Compound & Space group & Functional & Heat of formation [eV per atom] \\
\hline
zirconium boride Zr$_7$B$_3$ & Cmcm, #63 & DFT-r2SCAN & -0.40 \\
Ba2HgSb2 & Ibam & DFT-r2SCAN & -1.02 \\